DFT results

Formula, Symmetry, Case, Method, "dNN(Be) at the dislocation core, q = -1 [Å]", Löwdin atomic charge of Be at the dislocation core (defect charge state -1) [e], "Core-centre distance of the minimum-energy site, charge -1 [Å]", "Excess Voronoi volume of its most stable site in the clean dislocation core, for charge state -1 [%]"
GaAs, F-43m, "Be on Ga's site at the Ga core of the Frank partial of vacancy type, Burgers vector 1/3⟨111⟩, line along ⟨110⟩, fault plane (111), lowest core structure found, one defect per 16.0 Å of line", DFT (r2SCAN), 2.19, 1.38, 2.4, -3.2